First-principles data

According to r²SCAN, a (100) slab of Zn$_2$CdTe$_3$ in No. 119 (6.6 Å film) has an ionization potential of 5.41 eV. At the PBE+D3 level, a free-standing 2D crystal of HgGeBr$_6$ shows an electron affinity (EA) of 5.26 eV. At the PBEsol level, Ti$_2$SiGe$_3$ in No. 5 shows an atomic volume of 15.1 Å³ per atom. At the PET-MAD-S 1.6 (machine-learned potential) level, AlMo$_3$ in No. 71 shows an E$_f$ of -0.15 eV/atom. According to PET-OMAD-S (machine-learned potential), the (11-20) surface of ZnSiN2 in R3m (7.7 Å film) has an E$_{surf}$ of 1.22 J m⁻². According to LDA, a (010) slab of W$_5$Mo in No. 65 (6.7 Å film) has a mean density of states in a window of roughly ±0.2 eV centred on E$_F$ of 0.874 states/eV per atom. At the r²SCAN level, a (100) slab of SnCuAg in No. 139 (8.2 Å film) shows a mean density of states in a window of roughly ±0.2 eV centred on E$_F$ of 0.344 states/eV per atom. At the r²SCAN level, Si$_5$C$_3$ in No. 215 shows a max. Γ phonon freq. (computed cell) of 687.2 cm-1. At the PBE level, MgTaNbO6 in P42nm shows a conduction-band effective mass of 1.36 m₀. According to r²SCAN, Bi substituting for Ge in CaPd2Ge2 in I4/mmm (under -1.5% of biaxial strain in the (001) plane (on the ordered crystal's own axes), 1 in 10) has a mean density of states in a window of roughly ±0.4 eV centred on E$_F$ of 0.481 states/eV per atom. According to LDA, a slab cut parallel to the (001) plane of ZnMg$_2$ (about 10 Å thick ({0001} on the underlying hexagonal axes)) has a mean density of states in a window of roughly ±0.2 eV centred on E$_F$ of 0.347 states/eV per atom. According to PBE, Ge$_2$SiN$_4$ in No. 11 has a computed min. direct gap of 2.721 eV. At the PBE level, a (100) slab of Zr$_3$ScSi$_4$ in No. 44 (5.7 Å film) shows an electron work function of 3.90 eV. According to HSE06, a (11-20) slab of ZnCd$_2$MgS$_4$ in No. 156 (10.0 Å film) has a computed bandgap of 3.20 eV. According to PBEsol, a (010) slab of AlMnVB$_2$ in No. 38 (4.4 Å film) (remark: doubtful) has an E$_{surf}$ of 3.53 J m⁻². According to PET-MAD-S 1.6+D3(BJ) (machine-learned potential), GaIn$_3$Se$_4$ in No. 1 (remark: doubtful: it relaxed to a cell whose proportions differ from the given one's by over 8%) has an E$_f$ of -0.62 eV/atom. According to optB88-vdW, Ge4TeSe3 in R3m has an E$_f$ of -0.24 eV/atom. At the MACE-MPA-0 (machine-learned potential) level, a (0001) slab of Pt$_2$Si$_3$ in No. 194 (18.1 Å film) shows an E$_{surf}$ of 1.31 J m⁻². According to r²SCAN, neutral W$_{Hf}$ (site 2 of 2) in W$_3$Hf$_3$C$_5$ in No. 8 (33-atom cell) has a mean density of states in a window of roughly ±0.4 eV centred on E$_F$ of 0.347 states/eV per atom. At the PBE+D3(BJ) level, a sheet of VOBr in Pmmn (1 layer) shows an average nearest-neighbor distance of 2.134 Å, a height difference Δz between the highest and lowest atoms of 5.449 Å, a unit-cell parameter a of 3.411 Å and a b-axis length of 3.752 Å. According to PET-OMat-S (machine-learned potential), Zn$_2$BeCd$_2$Mg$_3$S$_8$ in No. 35 has an E$_f$ of -1.01 eV/atom. According to LDA, neutral V$_{Zn}$ in defect chalcopyrite zinc aluminum selenide (35-atom cell, from the pure elements) (remark: doubtful: it includes the strain energy of another functional's geometry) has an E$_{form}$ of 3.54 eV. At the PBE level, the (110) surface of Cs3CoF6 in Fm-3m (6.8 Å film) (remark: not the ground state) shows an electron affinity (EA) of 4.11 eV. According to r²SCAN, the (110) surface of B19 TiAu in Pmma (7.3 Å film) has a mean density of states in a window of roughly ±0.2 eV centred on E$_F$ of 0.825 states/eV per atom, a spin polarisation near the Fermi level of 27.35 % and a highest spin moment of any atom of 0.950 μ_B. At the r²SCAN level, a (001) slab of C (carbon) in No. 206 (6.7 Å film, hydrogen-capped) shows an ionization potential of 3.68 eV. At the PBE level, In$_{Al}$ in D03 triiron aluminide (1 in 8) shows a mean density of states in a window of roughly ±0.4 eV centred on E$_F$ of 0.956 states/eV per atom, a spin polarisation near the Fermi level of -38.53 %, a M$_{tot}$ per cell of 48.23 μ_B and a highest spin moment of any atom of 2.414 μ_B. According to vdW-DF-C09, CaSn3Se4 in Pm-3m has a polycrystalline shear modulus in the Voigt-Reuss-Hill approximation of 30.23 GPa, a Young's modulus E in the Hill approximation of 76.58 GPa, an elastic stiffness coefficient c$_{11}$ of 137.3 GPa, an elastic stiffness coefficient c$_{12}$ of 13.36 GPa and an elastic stiffness coefficient c$_{44}$ of 17.85 GPa. At the LDA level, a (110) slab of Cu (copper) in No. 225 (5.0 Å film) (remark: doubtful: it includes the strain energy of another functional's geometry) shows an E$_{surf}$ of 2.36 J m⁻². As measured, Cu (fcc, Fm-3m) has a mean surface energy of 1.7 J/m². At the HSE06@PBE level, a (11-20) slab of ilmenite-type magnesium metasilicate (4.7 Å film) shows a computed bandgap of 5.67 eV. Experiment gives bulk MgSiO3 (enstatite, Pbca) a band gap of 8.8 eV (300 K, normal-incidence specular reflectance). At the MACE-MPA-0 (machine-learned potential) level, neutral V$_{O}$ (site 3 of 4) in Zn$_3$MgO$_4$ in No. 156 (32-atom cell, from the pure elements) shows an E$_{form}$ of 5.93 eV. At the PBE+D3(BJ) level, a neutral S vacancy (site 1 of 4) in TaNb3S8 in P2/m (24-atom cell, from the pure elements) shows an E$_{form}$ of 3.11 eV. At the PBEsol level, a (010) slab of Al$_2$In$_3$As$_4$Sb in No. 8 (8.5 Å film) shows an electron affinity (EA) of 4.05 eV.